DFT results

[r²SCAN+rVV10 with PBEsol's Born charges and ε∞] perovskite SrTiO3 supercell of 4 formula units with 1 Ti replaced by Al and another 1 by Nb, lowest arrangement found, stress-free, space group P4/m, pseudocubic axes a ≤ b ≤ c, single domain at 0 K and fixed strain (remark: this method missed its lab check; functionals disagree over twofold along one direction; omits the quantum motion that keeps real SrTiO3 non-polar): mean static permittivity = 134, static permittivity along a = 119, static permittivity along b = 119, static permittivity along c = 164
[LDA] SrTiO3 (perovskite, 8 f.u. cell, 6 La in place of Sr, 6 Al in place of Ti), one quasi-random cell, stress-free, space group Ama2, pseudocubic axes a ≤ b ≤ c, single domain at 0 K and fixed strain (remark: the same calculation in r2SCAN+rVV10 missed its lab check; omits the quantum motion that keeps real SrTiO3 non-polar): mean static permittivity = 29.6, static permittivity along a = 33.4, static permittivity along b = 27.8, static permittivity along c = 27.8
[r2SCAN] t-HfO2:Eu (P42/nmc) with 6.25% Eu on the cation sublattice and 1.56% charge-compensating V_O on the O sublattice, no applied stress, one SQS realization with cell contents Hf30Eu2O63 (remark: the same calculation in r2SCAN+rVV10 missed its lab check; the tetragonal cell is distorted, and is tetragonal only on average; the cell is held, and may deform if free): mean static permittivity (at fixed strain) = 39.4, lowest principal static permittivity (at fixed strain) = 22.4, middle principal static permittivity (at fixed strain) = 40.5, highest principal static permittivity (at fixed strain) = 55.3
[r2SCAN] gadolinium- and scandium-doped Pca2_1 ZrO2 with the two dopants on 6.25% and 6.25% of the cation sites respectively and 3.12% of the O sites vacant for charge compensation, no applied stress, one SQS realization with cell contents Zr28Gd2Sc2O62 (remark: a more distorted form of the stress-free polar phase is lower): mean static permittivity (at fixed strain) = 26.9, static permittivity along the long axis a (at fixed strain) = 22.0, static permittivity along b (at fixed strain) = 26.6, static permittivity along the polar axis c (at fixed strain) = 32.1